Compound	Symmetry	Functional	Result
HfMgNiZn	F4̄3m	r2SCAN	lowest optical phonon frequency at Γ (imaginary shown as negative) 117.4 cm⁻¹; λ_ep 0.375; electronic mean free path ℓ at 300 K 6.123 nm
thallium niobate	R3m	r2SCAN+D3(BJ)	lowest optical phonon frequency at Γ (imaginary shown as negative) 109.0 cm⁻¹; direction-averaged optical dielectric constant 6.171; mean long-wavelength refractive index 2.484